Simulation summary

[PET-OMat-S (machine-learned potential)] TiNb2Mo4Al [R-3m], (10-10) face, 6.5 Å thick: surface energy per unit area = 2.36 J m⁻²
[DFT-PBEsol] Ca4PBr5 [C2/m], (010) surface, 6.2 Å film: surface energy per unit area = 0.59 J m⁻²